Compound	Space group	System	Method	Remark	Result
CoSe2	C2/m	(100) surface plane, slab thickness = 8.8 Å	GGA-PBEsol	-	E_surf 0.67 J/m²
BaIn4Ge2	P4_2/mnm	-	GGA-PBEsol	-	formation energy per atom -0.22 eV per atom
Hf4Ti2CN5	P3m1	neutral N vacancy (site 1 of 5), 48-atom cell	mBEEF	-	DOS near EF (about ±0.4 eV) 0.319 states/eV per atom
PdZrSb2	P4/nmm	-	GGA-PBEsol	without LO-TO splitting	highest optical phonon frequency at Γ 186 cm-1
βII-Li2MnSiO4	-	neutral vacant O site (site 1 of 3), 32-atom supercell	HSE	-	calculated maximum bandgap in the neighbourhood of the Fermi energy 3.811 eV; calculated gap between the highest occupied and lowest unoccupied levels 3.811 eV; net μ_spin per cell 20 μ_B; largest atomic spin magnetic moment 4.282 μ_B
Ru3Rh4Co7	P3m1	-	HSE	doubtful: it includes the strain energy of another functional's geometry	formation energy per atom 0.05 eV per atom
YCo4Sn6	I-42m	-	PET-OMat-S (machine-learned potential)	without LO-TO splitting	highest optical phonon frequency at Γ 259 cm-1
Cs2HfF4Cl2	C2/m	Te substituting for Cl, sublattice concentration 1/8	TASK	-	net μ_spin per cell 1 μ_B; largest atomic spin magnetic moment 0.506 μ_B
V2WMo2	R-3m	(0001) surface, 8.9 Å film	r²SCAN	-	E_surf 3.27 J/m²
Co2Sb2TeS	P2_1	-	r²SCAN	doubtful: the average over energy may be far from the value at the Fermi level itself, and can even change the other way	DOS near EF (about ±0.4 eV) 0.252 states/eV per atom
ZrWMoS6	-	neutral vacant S site (next to 2 Mo and 1 W) in a sheet, 27-atom supercell, referenced to the pure elements	r2SCAN+SOC	-	E_f 3.08 eV
Pt8Sn	I4/mmm	-	r2SCAN+D3(BJ)+SOC	doubtful: it includes the strain energy of another functional's geometry	formation energy per atom -0.15 eV per atom
AuAg8In3	P3m1	Ni substituting for Ag (site 7 of 8), 1 in 32	HSE	doubtful	substitutional energy 0.78 eV
Rh3Cu5	R-3m	neutral vacant Rh site, 32-atom cell, Rh-rich growth conditions	HSE	doubtful: it includes the strain energy of another functional's geometry	E_f 1.08 eV
In8TeS2Se5	Pm	nanosheet, 2 monolayers	r2SCAN+D3(BJ)	-	calculated band gap 1.48 eV
La2NiGeO6	C2/m	neutral Ni-on-La antisite, 30-atom cell, from the pure elements	HSE	not the ground state; doubtful: it includes the strain energy of another functional's geometry	E_f 7.77 eV